formula, symmetry, system, method, average volume per atom [Å³/atom]
B2 PdIn, -, under 5 GPa, PBEsol, 17
rhombohedral Ba₂OS, R-3m, +2% isotropic strain within the (0001) plane, PBEsol, 26
orthorhombic ScB₂N₃, Cmcm, under 4 GPa, rev-vdW-DF2, 9
trigonal Y₃Sc₂AlN₆, P3m1, uniaxial strain ∥ [11-20]: +2.4%, PBE, 13